Computed values

SiO₂(101) (α-cristobalite, 4.9 single silanols/nm²), band of the antisymmetric deformation of CH3 bonded to N (11 modes per cell) at the reacting site after the step Mg-O-H* + Hf(NMe2)4 → Mg-O-Hf(NMe2)3* + HNMe2 (earlier: MgCp2 binds at O-H and loses Cp as CpH, then H2O replaces the grafted group's Cp with OH, releasing CpH), slab model with a cell area of 1.6 nm² by r2SCAN+rVV10 (remark: such values missed their lab check in r2SCAN+rVV10; the product may have lower forms) => harmonic wavenumber of the lowest mode in the band 1447 cm-1, ν̃_harm of the band's highest-wavenumber component 1510 cm-1, harmonic wavenumber ν̃ probed by a surface-normal electric field 1487 cm-1, harmonic frequency ω as probed by a surface-parallel IR field 1481 cm-1
GaSb (F-43m) with Sn on 6.25% of the Ga sites (1.1×10²¹ cm⁻³), periodic array of neutral dopants, at the undoped r2SCAN+rVV10 lattice, no spin-orbit coupling by LAK on r2SCAN geometries (remark: not checked against measurements) => electron Fermi energy (E_F − E_c) from the unperturbed host band structure at the same carrier concentration 0.571 eV, electronic density of states at E_F from the undoped band structure, rigidly filled with the same number of conduction electrons 6.7e+21 per eV per cm³
AlN(0001) with H background coverage around the reaction site, reaction GaCl3(g) + NH2* → NH(GaCl2)* + HCl(g) (exchange with a surface group; the two bonds swap partners) at a surface Al atom, 3/4 ML H, with an H-terminated Al neighbour, 1.00 nm² supercell by HSE06-D3(BJ)//r2SCAN+rVV10 (remark: not checked against measurements; the surface rearranged as it relaxed) => energy change on going from the separated reactants to the separated products -0.79 eV
beta-gallium sesquioxide, Os substitutional on Ga (Os_Ga), Ga site, CN = 6 (O), d_avg = 2.00 Å, M = 3 μB (q = +2), 2 μB (q = +1) by DD-r2SCAN + one-dimensional multiphonon theory with HSE06 coupling (remark: from an extrapolated curve; other routes probably dominate; depends on where the coupling is taken; such values missed their lab check badly, and real capture can be far faster) => electron capture cross-section σ_n at 300 K via direct multiphonon emission, defect charge q = +2 before capture 3e-23 cm²
interfacial N dangling bond backed by two Si and one Ga, with H added, in Si₃N₄ on the polar faces of Al₀.₂₅Ga₀.₇₅N, 1.1 Å into amorphous Si₃N₄ from interface 1 (metal-polar Al₀.₂₅Ga₀.₇₅N(0001)/Si₃N₄) by HISS (remark: one site in one model; shallow levels aren't counted; a lower structure may be missing; the carrier is trapped on other atoms nearby) => stable charge state at the VBM of Al₀.₂₅Ga₀.₇₅N 1 e, equilibrium charge state with E_F at the conduction band edge of Al₀.₂₅Ga₀.₇₅N 0.00 e
Si₃Ge in the P-4m2 structure with 0.521% substitution of Si by As (1.9×10²⁰ cm⁻³), chemically ordered alloy, neutral supercell dopants, site coordinated by 2 Si + 2 Ge, host r2SCAN lattice constants, mm2 site symmetry, SOC neglected by LAK on r2SCAN geometries (remark: not checked against measurements; another form is close in energy, and other methods may prefer it) => energy of the conduction valley at 0.33 along Γ→Z above the CBM, undoped host 0.156 eV, change upon doping in the energy offset from the CBM of the conduction valley at fractional position 0.33 on the path from Γ to Z -0.008 eV
vacant As site close to the coherent, pseudomorphic In₀.₅Ga₀.₅As/InP(001) interface, 0.8 angstroms inside the In₀.₅Ga₀.₅As from interface 1 by r2SCAN meta-GGA (remark: one site in one model; one charge is only metastable; the same calculation in HSE06 missed its lab check) => thermodynamic charge transition level ε(-1/-2) referenced to the In₀.₅Ga₀.₅As valence band maximum 0.83 eV, thermodynamic charge transition level ε(-2/-3) referenced to the In₀.₅Ga₀.₅As valence band maximum 0.96 eV
rutile germanium(IV) oxide, N-N pair (N_O–N_O), charge -1, spin 1/2, about C1 symmetry, nucleus: Ge with 5 O at 1.87 to 1.93 Å and 1 N at 1.90 Å, 1.9 Å from the atom with the most spin by PBEsol on HSE06 geometries (remark: the isotropic part lacks core polarization) => ⁷³Ge Fermi contact hyperfine interaction 16.0 MHz, ⁷³Ge axial hyperfine parameter b (defined by A∥ = a + 2b) 0.29 MHz
gaseous MoCl4(thf)2, name: tetrachlorobis(tetrahydrofuran)molybdenum by ωB97M-V//ωB97X-D3(BJ) (remark: not checked against measurements) => EA_vert 2.46 eV, EA (adiabatic) 2.97 eV, E(neutral) − E(anion) at the anion's equilibrium geometry 3.20 eV
gaseous TaCl4(OCH2CF3), name: tetrachloro(2,2,2-trifluoroethoxo)tantalum by G0W0@ωB97X-D3(BJ)//ωB97X-D3(BJ) (remark: not checked against measurements) => binding energy of occupied level 1, counted from the highest, with levels of like energy grouped 11.3 eV, binding energy of occupied level 2, counted from the highest, with levels of like energy grouped 11.8 eV, binding energy of occupied level 3, counted from the highest, with levels of like energy grouped 11.9 eV, binding energy of occupied level 4, counted from the highest, with levels of like energy grouped 12.2 eV, binding energy of occupied level 5, counted from the highest, with levels of like energy grouped 12.2 eV, binding energy of occupied level 6, counted from the highest, with levels of like energy grouped 13.0 eV
non-crystalline In-Zn oxide of metal composition In:Zn = 1:5, H atom (neighbours Zn at 1.80 Å (which has 3 O), In at 1.91 Å (4 O); nearest O at 3.01 and 3.05 Å) at an O vacancy holding one H (charge +1; as H on metal; the missing O was bonded to 1 In and 3 Zn; nearest metals In at 2.0 Å, Zn at 2.1 Å, Zn at 2.3 Å, Zn at 3.1 Å and Zn at 3.2 Å) by r2SCAN meta-GGA (remark: such values missed their lab check, which had only other elements; a learned potential made the glass) => ²H C_Q 0.034 MHz, quadrupolar asymmetry parameter η_Q 0.85
a-InGaZnO₄ (cooling rate 3 K/ps), Ga atom (with a share of the trapped electrons; neighbours O at 1.89, 1.95 and 1.95 Å; nearest metal In at 2.66 Å; 1.56 Å from the defect) at an O vacancy holding one H (charge -1; as H on metal; the missing O was bonded to 1 In, 1 Ga and 1 Zn; nearest metals Ga at 1.6 Å, In at 1.9 Å, Zn at 1.9 Å, Ga at 3.2 Å and In at 3.5 Å) by r2SCAN ΔSCF (remark: not checked against measurements; a learned potential made the glass; metals trap two of the electrons, and in HSE06 such forms are almost never as stable as charge +1; includes a lasting rearrangement of the glass; without the cell's charged background, about 0.2 eV higher per unit of positive charge) => E_B(Ga 2p) − ⟨E_B(Ga 2p, defect-free film)⟩ -0.15 eV